Q: What does r²SCAN+rVV10 give for Ir2 cluster on W(110) (unreacted with the surface) (remark: this method missed its lab check)?
A: The energy of the heaped or upright form less the flat-lying form is 4.60 eV.

Task: estimate the RPBE result for Pd5 cluster on Mo(110) (unreacted with the surface) (remark: the same calculation in r2SCAN+rVV10 missed its lab check).
Answer: energy of the heaped or upright form less the flat-lying form 1.66 eV

Task: estimate the DFT-PBEsol result for a 6-atom Ta cluster on bare β-Mo2N(001) (unreacted with the surface) (remark: the same calculation in r2SCAN+rVV10 missed its lab check; a larger cell may hold a lower, longer shape; rests on an intact structure that is metastable against reacting with the surface).
Answer: energy of the heaped or upright form less the flat-lying form 0.54 eV

Task: estimate the DFT-PBEsol result for Ti6 cluster on Ir(111) (unreacted with the surface) (remark: the same calculation in r2SCAN+rVV10 missed its lab check; a larger cell may hold a lower, longer shape).
Answer: energy of the heaped or upright form less the flat-lying form 2.27 eV

Task: estimate the HSE06+D3(BJ)//r²SCAN+rVV10 result for a 2-atom Ti cluster on a single sheet of h-BN (unreacted with the surface) (remark: the same calculation in r2SCAN+rVV10 missed its lab check).
Answer: energy of the heaped or upright form less the flat-lying form 0.24 eV

Task: estimate the r²SCAN+rVV10 result for a 4-atom molybdenum nucleus on clean θ-TaN(0001) (Ta-terminated) (unreacted with the surface) (remark: this method missed its lab check; the slab's magnetism may be an artefact).
Answer: energy of the heaped or upright form less the flat-lying form 1.89 eV

Q: What does HSE06+D3(BJ)//r²SCAN+rVV10 give for bismuth cluster (n = 6) on a bare alpha-phase Al2O3(0001) substrate (unreacted with the surface) (remark: the same calculation in r2SCAN+rVV10 missed its lab check; the flat form isn't level)?
A: The energy of the heaped or upright form less the flat-lying form is -0.52 eV.

Task: estimate the r²SCAN+rVV10 result for Pt4 cluster on Al(111) (unreacted with the surface) (remark: this method missed its lab check; a larger cell may hold a lower, longer shape; rests on an intact structure that is metastable against reacting with the surface).
Answer: energy of the heaped or upright form less the flat-lying form 1.89 eV